When L12 CoNi3 in Pm-3m is calculated with PET-OMat-S (machine-learned potential) (remark: doubtful: the cell is unstable against strain in DFT), the G_VRH is 94.61 GPa, the VRH Young's modulus is 243.3 GPa, the elastic stiffness coefficient c11 is 266.9 GPa, the elastic stiffness coefficient c12 is 150.8 GPa, the elastic stiffness coefficient c44 is 131.2 GPa and the ν_VRH is 0.286.
We ran r²SCAN+D3(BJ) on C24H15BiF6O8S8 in P-1 and found that its G_VRH is 8.12 GPa, its VRH Young's modulus is 21.79 GPa and its ν_VRH is 0.341.
We ran MACE-MPA-0 (machine-learned potential) on Y4PdAu2Zn in R-3m and found that its G_VRH is 31.55 GPa, its VRH Young's modulus is 82.95 GPa, its elastic stiffness coefficient c11 is 116.3 GPa, its elastic stiffness coefficient c12 is 55.00 GPa, its elastic stiffness coefficient c13 is 51.46 GPa and its elastic stiffness coefficient c33 is 122.1 GPa.
When NbPt3 in I4/mmm is calculated with MACE-MPA-0 (machine-learned potential), the G_VRH is 114.7 GPa, the VRH Young's modulus is 302.0 GPa, the elastic stiffness coefficient c11 is 383.3 GPa, the elastic stiffness coefficient c12 is 228.9 GPa, the elastic stiffness coefficient c13 is 213.6 GPa and the elastic stiffness coefficient c33 is 389.4 GPa.
We ran SevenNet-l3i5 (machine-learned potential) on Pb2Ti3O8 in C2/m and found that its G_VRH is 31.43 GPa, its VRH Young's modulus is 83.10 GPa, its ν_VRH is 0.322, its polycrystalline longitudinal elastic wave velocity vl is 4.404 km s⁻¹, its shear sound speed (polycrystalline) is 2.257 km s⁻¹ and its Debye temperature from elastic constants is 310.8 K.
We ran MACE-MPA-0 (machine-learned potential) on Ag5Ge in R32 and found that its G_VRH is 18.93 GPa, its VRH Young's modulus is 52.26 GPa, its elastic stiffness coefficient c11 is 98.63 GPa, its elastic stiffness coefficient c12 is 67.97 GPa, its elastic stiffness coefficient c13 is 52.06 GPa and its elastic stiffness coefficient c33 is 114.6 GPa.
When La2TbAg in I4/mmm is calculated with MACE-MPA-0 (machine-learned potential), the G_VRH is 21.18 GPa, the VRH Young's modulus is 53.41 GPa, the elastic stiffness coefficient c11 is 64.77 GPa, the elastic stiffness coefficient c12 is 23.68 GPa, the elastic stiffness coefficient c13 is 27.10 GPa and the elastic stiffness coefficient c33 is 51.29 GPa.
We ran PET-OMat-S (machine-learned potential) on TiFeNiZn in F-43m (on the lattice of TiFeNiAl) and found that its G_VRH is 73.80 GPa, its VRH Young's modulus is 191.4 GPa, its elastic stiffness coefficient c11 is 221.9 GPa, its elastic stiffness coefficient c12 is 124.9 GPa, its elastic stiffness coefficient c44 is 97.84 GPa and its ν_VRH is 0.297.
When Pd6AlSb in Cmmm is calculated with PET-OMAD-S (machine-learned potential), the G_VRH is 65.66 GPa, the VRH Young's modulus is 174.5 GPa, the highest Gamma-point phonon wavenumber of the calculated cell is 232.1 cm^-1, the energy relative to the ordered P4/mmm structure is 0.011 meV per atom, the ν_VRH is 0.329 and the polycrystalline longitudinal elastic wave velocity vl is 4.862 km s⁻¹.
When Ni2AgIn2 in P3m1 is calculated with MACE-MPA-0 (machine-learned potential), the G_VRH is 34.50 GPa, the VRH Young's modulus is 91.45 GPa, the elastic stiffness coefficient c11 is 131.8 GPa, the elastic stiffness coefficient c12 is 78.93 GPa, the elastic stiffness coefficient c13 is 48.85 GPa and the elastic stiffness coefficient c33 is 168.0 GPa.
We ran r²SCAN on HgF2 in Pnma and found that its G_VRH is 20.48 GPa, its VRH Young's modulus is 57.14 GPa, its ν_VRH is 0.395, its polycrystalline longitudinal elastic wave velocity vl is 3.416 km s⁻¹, its shear sound speed (polycrystalline) is 1.423 km s⁻¹ and its Debye temperature from elastic constants is 203.5 K.
We ran PET-MAD-S 1.6 (machine-learned potential) on Au4Sn2BiSb in Cccm and found that its G_VRH is 11.23 GPa, its VRH Young's modulus is 32.22 GPa, its highest Gamma-point phonon wavenumber of the calculated cell is 131.8 cm^-1, its energy relative to the ordered I4/mmm structure is 0.780 meV per atom, its ν_VRH is 0.434 and its polycrystalline longitudinal elastic wave velocity vl is 2.857 km s⁻¹.